{"compound": "reaction Ru(dmbd)(CO)3* → Ru(CH3C(CH)C(CH2)CH3)(CO)3* + H* on Ru(10-15) precovered with 1.2 dmbd per nm²", "system": "1.69 nm² cell, dmbd: 2,3-dimethylbutadiene", "method": "rev-vdW-DF2", "remark": "this method missed its lab check on clean surfaces' barriers; the clean surface was searched harder than the layer; it binds differently on the clean surface", "ETS(covered) − ETS(clean), both relative to the gas phase [eV]": 0.61}
{"compound": "splitting of surface-bound HCHO into surface-bound HCO and one H adatom on Mo(110) with C6H5C2H5 preadsorbed at an areal density of 1.7 nm⁻²", "system": "1.75 nm² cell, PhEt: ethylbenzene", "method": "RPBE//rev-vdW-DF2", "remark": "the search may have missed a lower arrangement of the layer; the clean surface's cell may differ in width", "ETS(covered) − ETS(clean), both relative to the gas phase [eV]": 0.20}